SrFI (space group P4/nmm)
functional: DFT (PBEsol)
Voigt–Reuss–Hill shear modulus: 13.86 GPa
VRH-averaged elastic modulus E: 33.32 GPa
elastic modulus C$_{11}$: 65.79 GPa
elastic modulus C$_{12}$: 11.94 GPa
elastic modulus C$_{13}$: 12.65 GPa

tetragonal ordered Sc$_{0.5}$Al$_{0.5}$N (space group No. 123)
functional: PET-OMAD-S (machine-learned potential)
Voigt–Reuss–Hill shear modulus: 173.4 GPa
VRH-averaged elastic modulus E: 406.4 GPa
largest normal-mode wavenumber at the simulation cell's Brillouin-zone center: 624.8 1/cm
ΔH$_{mix}$ relative to ScN (Fm$\bar{3}$m) and AlN (Fm$\bar{3}$m): 186.7 meV per atom
Hill-averaged Poisson ratio: 0.172
v$_{L}$ (polycrystal): 10.23 km/s

chalcopyrite lithium gallium telluride (space group No. 122)
functional: PET-OMAD-S (machine-learned potential)
Voigt–Reuss–Hill shear modulus: 11.51 GPa
VRH-averaged elastic modulus E: 30.35 GPa
elastic modulus C$_{11}$: 36.96 GPa
elastic modulus C$_{12}$: 19.07 GPa
elastic modulus C$_{13}$: 25.20 GPa
elastic modulus C$_{33}$: 40.10 GPa

trigonal ordered Si$_{0.5}$Ge$_{0.5}$ (space group No. 164), +2% (0001) biaxial strain
functional: DFT (PBEsol)
Voigt–Reuss–Hill shear modulus: 50.74 GPa
VRH-averaged elastic modulus E: 122.4 GPa
elastic modulus C$_{11}$: 140.9 GPa
elastic modulus C$_{12}$: 36.57 GPa
elastic modulus C$_{13}$: 24.73 GPa
elastic modulus C$_{33}$: 172.9 GPa